Computed values

Calculations on a neutral Hf-on-Zn antisite in Hf4ZnInC2 in P-6m2 (32-atom cell) with r2SCAN meta-GGA yield a density of states within about 0.4 eV of the Fermi level of 0.357 states/eV per atom.